Calculated properties

Calculations on an O atom (neighbours Ga at 1.82 Å (which has 4 O), Zn at 2.02 Å (5 O), In at 2.10 Å (6 O)) in amorphous InGaZnO4 (defect-free, quenched sample 5, 1 eV broadening, energy scale calibrated to ZnO's measured peak) with LAK with a full core hole on r2SCAN geometries (remark: such values missed their lab check; a learned potential made the glass) yield an onset of the O K-edge absorption (where the cross-section reaches 0.25 Mb) of 531.67 eV, a centroid of the O K-edge absorption (over 528 to 548 eV) of 538.48 eV, a peak energy of the O K-edge absorption (1st of 3 peaks) of 533.6 eV, a peak energy of the O K-edge absorption (2nd of 3 peaks) of 538.9 eV and a peak energy of the O K-edge absorption (3rd of 3 peaks) of 543.0 eV.
Calculations on a lattice O atom given an initial recoil energy in silicon(IV) oxide (SiO$_{2}$) (low-quartz structure, struck atom bound to 2 Si, 0 K box of 180 atoms, launched with 14.3 eV of kinetic energy ca. 3° off the [0001] direction and 68° off a direct hit on a bonded atom, O lying 3.0 Å ahead at a lateral offset of 1.2 Å, one simulation) with r2SCAN molecular dynamics yield a potential energy over the perfect crystal's (at 2.59 fs) of 1.14 eV, a potential energy over the perfect crystal's (at 4.4 fs) of 2.42 eV, a potential energy over the perfect crystal's (at 6.31 fs) of 3.65 eV, a potential energy over the perfect crystal's (at 8.34 fs) of 4.93 eV, a potential energy over the perfect crystal's (at 12.95 fs) of 7.80 eV and a potential energy over the perfect crystal's (at 18.99 fs) of 10.04 eV.
With RPBE//rev-vdW-DF2, we obtain for CHCCHCHCCH(ads) on Ru(10$\bar{1}$1) (remark: the same calculation in rev-vdW-DF2 missed its lab check on binding energies) a harmonic free energy of adsorption at 10 Pa (200 °C) of -3.38 eV, a harmonic free energy of adsorption at 10 Pa (300 °C) of -3.05 eV and a harmonic free energy of adsorption at 10 Pa (400 °C) of -2.72 eV.
With ωB97M-V//ωB97X-D3(BJ), we obtain for gaseous HfCl2(OMe)2 (name: dichlorodimethoxohafnium) a Hf 5d share of the extra electron's orbital in the relaxed anion of 58 %, a Hf 6s share of the extra electron's orbital in the relaxed anion of 31 %, a share of the extra electron's orbital in the relaxed anion that lies outside the free atoms' occupied shells of 6 % and a root-mean-square radius of the extra electron's orbital in the relaxed anion of 1.8 Å.
With ωB97M(2)//PBE0-D3(BJ), we obtain for the gas-phase reaction GaH2(OtBu) → GaH2 + OtBu (remark: not checked against measurements) a bond dissociation enthalpy at 298 K of 406.0 kJ/mol.
Calculations on the Si_Al substitution at the CSL Σ7 (321)[$\bar{1}$11] symmetric tilt boundary in NiAl (CsCl structure) (one segregated atom for every 0.92 nm² of boundary) with DFT-PBEsol (remark: not checked against measurements) yield a segregation energy from a substitutional site in bulk NiAl (negative if bound) (most stable site) of -0.49 eV.
Calculations on SiH3(NiPr2) adsorbed on amorphous Al2O3 with 7.2 OH per nm² (coverage 0.90 per nm², intact) with HSE06-D3//r2SCAN+rVV10 (remark: not checked against measurements; one small patch, and a learned potential made the glass; the surface is metastable, as it has a lower form) yield an adsorption energy (negative if bound) of -1.05 eV.
With ωB97M-V//ωB97X-D3(BJ), we obtain for gaseous AsOI2 (name: diiodooxoarsenic) a I 5p share of the extra electron's orbital in the relaxed anion of 48 %, a O 2p share of the extra electron's orbital in the relaxed anion of 30 %, a As 4p share of the extra electron's orbital in the relaxed anion of 11 %, a As 4s share of the extra electron's orbital in the relaxed anion of 10 % and a root-mean-square radius of the extra electron's orbital in the relaxed anion of 2.4 Å.
With transition-state theory on r2SCAN+rVV10, we obtain for the reaction HfCl4 → HfCl3* + Cl* (dissociative adsorption) on GaN(10$\bar{1}$0) surface, no adsorbates or surface termination groups (0.99 nm² slab cell) (remark: this method missed its lab check on barriers) a log10 of the rate constant of crossing the barrier in s⁻¹ (from the adsorbed state, 100 °C) of 8.8, a log10 of the rate constant of crossing the barrier in s⁻¹ (from the adsorbed state, 200 °C) of 9.7, a log10 of the rate constant of crossing the barrier in s⁻¹ (from the adsorbed state, 300 °C) of 10.3 and a log10 of the rate constant of crossing the barrier in s⁻¹ (from the adsorbed state, 400 °C) of 10.7.
Calculations on a Si atom (bonded to 2 O at 1.64 to 1.68 Å, 1 N at 1.76 Å and 1 C at 1.92 Å; 1.8 Å from the defect's centre; 2.2 Å into the amorphous SiO2 from the interface at the Si face (0001) of 4H-SiC) at an O vacancy (charge +2; 2.0 Å into the amorphous SiO2 from the interface at the Si face (0001) of 4H-SiC) in a stack of nitrogen-containing SiO$_{2}$ on the ±(0001) surfaces of 4H-SiC with PBEsol ΔSCF on HSE06 geometries (remark: atoms' shifts narrowly missed their lab check; one small model of the interface; atoms move off their sites; the frozen core made Si's shifts 12% too large in test molecules; includes this model's interface dipole) yield a core-level Si 2p binding-energy shift (relative to the mean line inside the 4H-SiC without the defect) of 1.93 eV, an initial-state part of the Si 2p shift (relative to the mean line inside the 4H-SiC without the defect) of 1.36 eV and a final-state (screening) part of the Si 2p shift (relative to the mean line inside the 4H-SiC without the defect) of 0.57 eV.
With r2SCAN+rVV10, we obtain for P42/nmc-phase HfO$_{2}$ with 3.12% La and 3.12% Gd cation substitution, compensated by vacancies on 1.56% of the O sites (fully relaxed, single Hf$_{30}$LaGdO$_{63}$ SQS) (remark: not checked against measurements; the tetragonal cell is distorted, and is tetragonal only on average) a mean optical permittivity of 4.71.
Calculations on the reaction H(surface) + 1/2 F2(g) → F(surface) + 1/2 H2(g) on Si(110):H (one H per top Si atom) after 7.2 nm⁻² of the H is displaced by F (lateral cell area of 1.25 nm²) with r2SCAN+rVV10 (remark: this method missed its lab check on metals) yield a mean reaction energy (from zero up to this coverage) of -3.79 eV.
With harmonic transition-state theory on RPBE//rev-vdW-DF2, we obtain for the reaction Al(CH3)3* → Al(CH3)2* + CH3* on Mo(321) (remark: no saddle was found on the path) a log10 of the forward rate constant in s⁻¹ (200 °C) of 11.7, a log10 of the forward rate constant in s⁻¹ (300 °C) of 12.0, a log10 of the forward rate constant in s⁻¹ (400 °C) of 12.1, a log10 of the backward rate constant in s⁻¹ (300 °C, per site at unit coverages) of 4.0 and a log10 of the reaction probability per collision from the gas (300 °C) of 0.0.
With PW6B95-D3(BJ)//ωB97X-D3(BJ), we obtain for the bimolecular gas-phase exchange TiF$_{4}$ + SiH(CH$_{3}$)$_{3}$ → TiHF$_{3}$ + SiF(CH$_{3}$)$_{3}$ (remark: not checked against measurements) an activation enthalpy at 298 K (from separated reactants, singlet path) of 82.0 kJ/mol.
With DFT-HSE06, we obtain for an adatom of O on free-standing monolayer GeSe (puckered) (remark: the same atoms are lower as another defect; such sites, shapes and spins missed their lab check) a height of the O atom above the sheet's outer atomic plane (charge 0) of 0.75 Å, a Bader charge of the O atom (charge 0) of -1.26 e, a net spin moment (charge -1) of 1 μB, a distance from the O atom to its nearest neighbour, Ge (charge -1) of 1.77 Å, a Bader charge of the O atom (charge -1) of -1.28 e and a net spin moment (charge -2) of 0.0 μB.
With r2SCAN+rVV10//PBE0-D3(BJ), we obtain for the gas-phase reaction Al(C2H5)3 → Al(C2H5)2(CH2) + CH3 (remark: not checked against measurements) a reaction enthalpy at 298 K of 310.5 kJ/mol.
With PBEsol on r2SCAN geometries, we obtain for the model's 51 O atoms bonded to three Hf in the monoclinic HfO2(001) in a stack of (001)-oriented monoclinic HfO$_{2}$ between (001)-oriented TaC electrodes (remark: atoms' shifts narrowly missed their lab check; one small model of the interface; the shift's zero is unsure by a few tenths of an eV) a mean initial-state O 1s binding-energy shift (relative to the mean line 3 to 5.5 Å from the metal in the monoclinic HfO2(001)) of -0.06 eV, a lowest initial-state O 1s binding-energy shift (relative to the mean line 3 to 5.5 Å from the metal in the monoclinic HfO2(001)) of -0.65 eV and a highest initial-state O 1s binding-energy shift (relative to the mean line 3 to 5.5 Å from the metal in the monoclinic HfO2(001)) of 0.28 eV.
With RPBE, we obtain for Si substituting for Co at the coincidence interface of Si-terminated CoSi2(111) with Si-terminated 3C-SiC(111) (one antisite atom per 1.10 nm², matched at 9:13 surface cells, rotated by 13.9°, SiC strained by 1.5% and 1.5%) (remark: not checked against measurements; an idealized interface, with no sites tried inside the SiC) a segregation energy from a substitutional site in bulk CoSi2 (negative if bound) (most stable site) of -0.18 eV.
With ωB97M-V/SMD//B3LYP-D4 with 12 explicit outer waters, we obtain for the dication [Zr(H$_{2}$PO$_{4}$)(OH)(H$_{2}$O)$_{6}$]²⁺ in water (dodecahedral, singlet, ligand bound by 1 phosphoryl O, protonated at phosphoryl O ×2; ligand, in any protonation state: phosphate) a total intrinsic atomic orbital charge on the outer waters of 0.74 e.
Calculations on H hopping between interstitial positions in dipalladium silicide (Pd$_{2}$Si) in P$\bar{6}$2m, hexagonal (in the (001) plane, along the overall fastest direction, excluding tunneling, 1 bar H$_{2}$ atmosphere, hypothetical dilute solution without compound formation) with PBEsol + harmonic transition-state theory on rescaled r2SCAN geometries and vibrations (remark: not checked against measurements) yield a log10 of the permeability in atoms/(m s) (100 °C) of 10.3, a log10 of the permeability in atoms/(m s) (400 °C) of 14.1 and a log10 of the permeability in atoms/(m s) (800 °C) of 16.0.
With PBE0-D3(BJ), we obtain for gaseous ZnMe(SiH3) a dipole moment of 0.94 D, a HOMO energy of -7.03 eV, a calculated HOMO-LUMO gap of 6.23 eV, a zero-point energy of 155.2 kJ/mol, a standard entropy at 298 K of 330 J/(mol K) and a harmonic wavenumber of the strongest infrared band of 2186 cm-1.
With DFT-r2SCAN, we obtain for LaPdPb in P$\bar{6}$2m, hexagonal (crystal structure from r2SCAN) a mean Fermi velocity of 3.96 ×10⁵ m/s.
With r2SCAN+rVV10, we obtain for a free-standing (100) film of 6 cation layers cut from monoclinic (P21/c) Hf0.5Zr0.5O2 (Hf and Zr in alternate planes, with 2 HF taken up on each face per 27 Å² cell) (remark: not checked against measurements) a surface energy (mean of both faces, relative to the crystal and free HF at 0 K) of -0.75 J/m², an energy relative to the bulk monoclinic (P21/c) phase and free HF at 0 K of -214.7 meV per cation and an energy change from the bare film (per HF taken up, negative if favorable) of -2.412 eV.
Calculations on rutile TiO2 with 1 Sc for Ti and 1 interstitial H in 16 formula units (lowest arrangement found, stress-free, space group P1, the ideal rutile cell's axes a ≤ b) with PBEsol on r2SCAN+rVV10 geometries (remark: not checked against measurements; the rutile cell can't hold a distortion that may lower it) yield a mean Born effective charge of O along a of -2.97 e, a mean Born effective charge of O along b of -3.02 e, a mean Born effective charge of O along c of -3.62 e, a mean Born effective charge of H along a of 0.78 e, a mean Born effective charge of H along b of 0.56 e and a mean Born effective charge of H along c of 0.46 e.
With DFT-r2SCAN, we obtain for an O atom (bonded to 1 In, 1 Ga and 1 Zn at 1.84 to 2.05 Å) (the lower in coupling of 2 such) in amorphous In-Ga-Zn oxide (In:Ga:Zn = 2:2:1) (defect-free, quenched sample 6) (remark: such values missed their lab check; a learned potential made the glass) a quadrupole coupling C_Q of ¹⁷O of 5.27 MHz and a field-gradient asymmetry η of 0.36.
Calculations on the gas-phase dissociative electron attachment e⁻ + MoOClBr → MoOCl⁻ + Br with ωB97M-V//ωB97X-D3(BJ) (remark: not checked against measurements; a ground state's spin is unsure) yield a thermochemical threshold energy at 0 K of 2.19 eV.
With r2SCAN molecular dynamics, we obtain for one impact of a neutral 15 eV He atom on bare W(100) (incident along the normal, on a line that passes 0.46 Å from W at the top and 1.80 Å from W 1.5 Å below the top, slab at 0 K, depths below the host's highest atom, negative above it) (remark: one trajectory, not a mean) a kinetic energy of the slab (at 0.5 fs) of 0.00 eV, a kinetic energy of the slab (at 2.9 fs) of 0.00 eV, a kinetic energy of the slab (at 5.3 fs) of 0.00 eV, a kinetic energy of the slab (at 7.8 fs) of 0.00 eV, a kinetic energy of the slab (at 10.5 fs) of 0.18 eV and a kinetic energy of the slab (at 11.9 fs) of 0.61 eV.
With DFT-r2SCAN, we obtain for wurtzite AlN doped with 83.3% Ga on the cation sites (fully relaxed, single Ga$_{40}$Al$_{8}$N$_{48}$ SQS) a longitudinal sound speed along c at open circuit of 8.49 km/s.
With DFT-r2SCAN, we obtain for an O atom (of a hydroxyl; neighbours Ga at 2.05 Å (which has 5 O), Zn at 2.09 Å (4 O), Zn at 2.30 Å (5 O); H at 0.971 Å; 0.97 Å from the defect) at interstitial H (charge -1; as a hydroxyl; nearest metals Zn at 2.4 Å, Zn at 2.5 Å, Ga at 2.5 Å, Zn at 2.8 Å and In at 3.1 Å) in amorphous In-Ga-Zn-O (In:Ga:Zn = 1:3:2) (remark: not checked against measurements; a learned potential made the glass; metals trap two of the electrons, and in HSE06 such forms are almost never as stable as charge +1; includes a lasting rearrangement of the glass; without the cell's charged background, about 0.2 eV higher per unit of positive charge; with the core hole its sign may differ) an initial-state O 1s binding-energy shift (relative to its element's mean in the defect-free film) of 0.49 eV and an initial-state O 1s binding-energy shift (relative to the same atom without the defect) of 0.71 eV.
With B3LYP-D4/C-PCM, we obtain for the first transition state in the aqueous cleavage of the Zr-N bond of Zr(OH)3-NH2 (a cluster model of the oxidised surface of a nitride of Zr) by F⁻ (3 further explicit waters, etchant at 1 mol/L, a path on which the metal first binds the new group; at this point: Zr-F forms) a Zr-N distance (bond to the leaving group) of 2.425 Å, a magnitude of the imaginary frequency of 104 cm-1, a Zr-F distance (forming bond) of 3.070 Å and an angle between the forming bond and the bond to the leaving group of 80 degrees.
Calculations on rutile TiO2 with 1 Al for Ti and 1 F for O in 8 formula units (lowest arrangement found, (101) film clamped to the lattice of MoO2, space group P1, the ideal rutile cell's axes) with PBEsol on r2SCAN+rVV10 geometries (remark: not checked against measurements; for one orientation of the dopants) yield a mean Born effective charge of Al along a of 3.47 e, a mean Born effective charge of Al along b of 3.63 e, a mean Born effective charge of Al along c of 3.85 e, a mean Born effective charge of Ti along a of 4.97 e, a mean Born effective charge of Ti along b of 5.30 e and a mean Born effective charge of Ti along c of 6.78 e.
With r2SCAN ΔSCF, we obtain for Va$_\text{Sr}$–Va$_\text{O}$ in antiferrodistortive strontium titanium trioxide (charge 0, on the O site with 2 Ti at 1.96 Å and 4 Sr at 2.67 to 2.85 Å, atom: Sr with 11 O at 2.60 to 2.92 Å, 2.8 Å from the defect) (remark: such values missed their lab check, which had only other elements) a core-level Sr 3d binding-energy shift (relative to the perfect crystal) of -0.09 eV, an initial-state part of the Sr 3d shift (relative to the perfect crystal) of -0.09 eV and a final-state (screening) part of the Sr 3d shift (relative to the perfect crystal) of 0.00 eV.